Calculated properties

rhombohedral Mo3Nb2 (R-3m), neutral B_i center, 35-atom simulation cell by GAM → DOS near E_F (about ±0.4 eV) 0.560 states/eV per atom
hexagonal WV2CrN4 (P-6m2), neutral Vac_V center, 32-atom simulation cell by r2SCAN+rVV10 (remark: doubtful) → DOS near E_F (about ±0.4 eV) 0.319 states/eV per atom, spin polarization P close to the Fermi level -9.22 %, net spin magnetization integrated over the cell 0.146 μB, largest local magnetic moment (spin contribution) 1.831 μB
tetragonal La2SbTe3(100) slab (P4/nmm), 11.1 Å thick layer by HSE06 → work function 4.82 eV
glaserite-type Ru2NaRb3O8, Cl_O center (2-fold site), 1 out of 24 by HSE06 → net spin magnetization integrated over the cell 13 μB, largest local magnetic moment (spin contribution) 1.361 μB
rhombohedral BiAlO3 (R3c), Ir substituting for Bi, 1 in 8 by WC → computed largest energy gap near the Fermi level 1.879 eV, computed E_gap (HOMO-LUMO) 1.879 eV
CuInSnTe4 (I-4) by PBEsol → volume 31.6 Å3/atom
GaAl5P2As4 (P3m1), neutral Ga-on-Al antisite (site 5 of 5), 48-atom cell, from the pure elements by r2SCAN+D3(BJ)-ATM → E_f 0.42 eV
β-W-type InNb3, Pb_In center, 1 out of 8 by r2SCAN → DOS near E_F (about ±0.4 eV) 1.235 states/eV per atom